Computed values

r2SCAN meta-GGA gives neutral $\mathrm{V_{Sr}}$ in strontium hafnium oxide (SrHfO$_{3}$) [R$\bar{3}$c] (supercell of 30 atoms) a total magnetization of the cell of 2 Bohr magnetons. SOGGA predicts that $\mathrm{Br_{Cl}}$ in BiCl$_{6}$CoTl [P312] (on 1 of 18 sublattice sites) has a total magnetization of the cell of 9 Bohr magnetons and a largest on-site spin moment of 2.504 Bohr magnetons. BLYP+D3 gives a neutral Al vacancy (next to 1 N) in Al5NP4 [I-4] (30-atom cell) a total magnetization of the cell of 1 Bohr magnetons and a largest on-site spin moment of 0.369 Bohr magnetons. r2SCAN meta-GGA predicts that As substituting for O (site 4 of 5) in Sr2Ta2O7 [Cmcm] (1 in 28) has a total magnetization of the cell of 1 Bohr magnetons and a largest on-site spin moment of 0.446 Bohr magnetons. DFT-LDA predicts that $\mathrm{As_{Mo}}$ in wolframite-type magnesium molybdate (on 1 of 4 sublattice sites) has a total magnetization of the cell of 1 Bohr magnetons and a largest on-site spin moment of 0.369 Bohr magnetons. r²SCAN+rVV10 gives $\mathrm{Cl_{Br}}$ (next to 3 Mn) in a sheet of Br$_{6}$Mn$_{2}$Pb (on 1 of 18 sublattice sites) a total magnetization of the cell of 30 Bohr magnetons and a largest on-site spin moment of 4.622 Bohr magnetons. r2SCAN meta-GGA predicts that Ga substituting for Sn in BaSnO3 [Imma] (1 in 6) (remark: doubtful) has a total magnetization of the cell of 0.993 Bohr magnetons. r2SCAN meta-GGA gives $\mathrm{Ge_{Sb}}$ in Ba$_{2}$O$_{6}$SbSc [Fm$\bar{3}$m] (on 1 of 4 sublattice sites) (remark: doubtful) a total magnetization of the cell of 0.328 Bohr magnetons and a largest on-site spin moment of 0.027 Bohr magnetons. r²SCAN+rVV10 predicts that $\mathrm{Ge_{Si}}$ in langasite-type Fe$_{3}$NbO$_{14}$Si$_{2}$Sr$_{3}$ (on 1 of 6 sublattice sites) (remark: not the ground state) has a total magnetization of the cell of 45 Bohr magnetons and a largest on-site spin moment of 3.892 Bohr magnetons. r2SCAN meta-GGA predicts that $\mathrm{S_{Br}}$ (next to 2 Tl) in Br$_{5}$Cs$_{2}$Tl$_{3}$ [C2/m] (on 1 of 15 sublattice sites) has a total magnetization of the cell of 1 Bohr magnetons and a largest on-site spin moment of 0.428 Bohr magnetons. DFT-LDA predicts that a neutral As vacancy (site 2 of 2) in GaAl4P2As3 [I-4m2] (50-atom cell) (remark: doubtful: the moment doesn't fit the electron count, so bands are partly filled on this k-mesh) has a total magnetization of the cell of 0.851 Bohr magnetons and a largest on-site spin moment of 0.037 Bohr magnetons. r2SCAN meta-GGA gives $\mathrm{Ga_{Co}}$ in cobalt metaborate (CoB$_{2}$O$_{4}$) [C2/c] (doped with 12.5% gallium) (remark: not the ground state) a total magnetization of the cell of 20 Bohr magnetons and a largest on-site spin moment of 2.626 Bohr magnetons. DFT (PBEsol) predicts that neutral $\mathrm{Zn_{Sb}}$ in I$_{3}$SbZn$_{3}$ [Pm] (supercell of 28 atoms) (remark: doubtful) has a total magnetization of the cell of 0.302 Bohr magnetons and a largest on-site spin moment of 0.026 Bohr magnetons. r²SCAN+rVV10 gives $\mathrm{In_{Si}}$ in orthorhombic zinc silicon nitride [Pna2$_{1}$] (on 1 of 8 sublattice sites) a total magnetization of the cell of 1 Bohr magnetons and a largest on-site spin moment of 0.148 Bohr magnetons. DFT-LDA predicts that Sb substituting for Ti in ramsdellite TiO2 [Pnma] (6.25% Sb) has a total magnetization of the cell of 0.999 Bohr magnetons and a largest on-site spin moment of 0.214 Bohr magnetons. r2SCAN meta-GGA gives neutral $\mathrm{F_{i}}$ in Cu$_{2}$MgO$_{4}$ [I4$_{1}$/amd] (supercell of 28 atoms) a total magnetization of the cell of 1 Bohr magnetons and a largest on-site spin moment of 0.509 Bohr magnetons.